Crystal  Space group  Case  Theory  Remark  Energy of formation for net charge +1 with the electron chemical potential at the VBM [eV]  Energy of formation for net charge -1 with the electron chemical potential at the VBM [eV]  Defect formation energy at mid-gap [eV]
AlSb  F-43m  Te on Sb's site, in the growth that favours it most, with chemical potentials relative to the elements of -0.88 eV for Te and -0.48 eV for Sb  r2SCAN+rVV10 with HSE06 band edges  not checked against measurements  -0.49  2.93  0.38